## CsSr2ReO6 (C2/m)
DFT (r2SCAN) results
net moment: 0.00 μB per atom

## Be4OF6 (C2)
r2SCAN+rVV10 results
net moment: 0.00 μB per atom

## FePtSn2 (P-3m1)
DFT (PBE) results
volume: 19.8 Å³ per atom

## MnF4 (Fdd2)
r2SCAN+rVV10 results
largest atomic moment: 2.31 μB
magnetisation: 0.63 T
lead of parallel spins over the best other order: 1 meV per magnetic atom

## Sr2Hg2Te3F2 (I-4m2)
DFT (r2SCAN) results
calculated band gap: 0.90 eV

## Mn(AsF6)2 (R-3)
r2SCAN+U results
density: 3.65 g/cm³

## BaZnTl (P6_3/mmc)
DFT (r2SCAN) results
calculated band gap: 0.00 eV

## CdCl2-type ZnBr2
DFT (r2SCAN) results
energy of formation: -0.98 eV per atom
observed: ZnBr2 (I41/acd): formation enthalpy = -328 kJ/mol (298 K)

## CoO2 (R-3m)
r2SCAN+U+rVV10 results
net moment: 0.00 μB per atom

## Cs7(TeO3)2I3 (P-3)
DFT (r2SCAN) results
density: 4.44 g/cm³
energy above competing phases: -3 meV/atom
cohesive energy: 3.35 eV/atom

## Ta3O7F (Cmm2)
DD-r2SCANH with spin-orbit coupling results
excess of the least direct gap over the band gap by DD-r2SCANH: 0.00 eV

## ν-EuBO3
DFT (r2SCAN) results
energy of formation: -2.99 eV per atom

## LiScRh2 (Fm-3m)
DFT (PBE) results
density: 7.25 g/cm³
energy above competing phases: 17 meV/atom
cohesive energy: 4.88 eV/atom
states at Fermi level: 0.40 per eV per atom

## MgFeO(AsO4) (C2/c)
PBE+U results
largest atomic moment: 3.87 μB
magnetisation: 0.00 T
lead of parallel spins over the best other order: -104 meV per magnetic atom

## CsFeSnS3 (Fmmm)
r2SCAN+rVV10 results
largest atomic moment: 3.26 μB
magnetisation: 0.00 T
lead of parallel spins over the best other order: -377 meV per magnetic atom

## LiEuGaS3 (C2/m)
DFT (r2SCAN) results
remark: the magnetic order is undecided
net moment: 1.17 μB per atom

## MnThI6 (R3)
r2SCAN+U results
volume: 44.4 Å³ per atom

## MnCr2Se4 (C2/m)
DFT (r2SCAN) results
energy of formation: -0.87 eV per atom

## CaZnSi (P63/mmc)
DFT (r2SCAN) results
volume: 21.0 Å³ per atom

## CsMgH3 (R-3m)
DFT (r2SCAN) results
calculated least direct gap: 3.81 eV

## Cs2NaCuCl6 (Fm-3m)
r2SCAN+rVV10 results
density: 3.55 g/cm³
energy above competing phases: 12 meV/atom
cohesive energy: 3.13 eV/atom

## SrCrHO2 (P4/mmm)
DFT (HSE06) results
band gap of the HSE06 run from which G0W0 starts: 2.71 eV

## CaMgU2O8 (C2/m)
DFT (r2SCAN) results
shear modulus: 55 GPa
Young's modulus: 143 GPa

## VRe4N3 (P-6m2)
DFT (r2SCAN) results
volume: 10.7 Å³ per atom

## alpha-CrF4 (P4_2/mnm)
DFT (r2SCAN) results
density: 3.33 g/cm³
energy above competing phases: -8 meV/atom
cohesive energy: 4.10 eV/atom
observed: CrF4 (amorphous): density = 2.89 g/cm³

## Zr5S9F2 (Cm)
r2SCAN+rVV10 results
calculated band gap: 1.08 eV

## Cs2AuBrF8 (Immm)
r2SCAN+rVV10 results
net moment: 0.00 μB per atom

## KMn2P2 (P-3m1)
DFT (r2SCAN) results
largest atomic moment: 3.61 μB
magnetisation: 0.00 T
size of the spin polarisation at Fermi level: 0.0 %
lead of parallel spins over the best other order: -246 meV per magnetic atom

## Hf6CoGa2 (P-62m)
DFT (PBE) results
shear modulus: 60 GPa
Young's modulus: 154 GPa

## Mn3Rh2Ir2 (I4/mmm)
DFT (PBE) results
energy of formation: -0.22 eV per atom

## Li2TaSbO6 (R-3)
r2SCANh results
net moment: 0.00 μB per atom

## MnCrTiO4 (P4_1)
r2SCAN+U results
largest atomic moment: 4.03 μB
magnetisation: 0.45 T
lead of parallel spins over the best other order: -35.1 meV per magnetic atom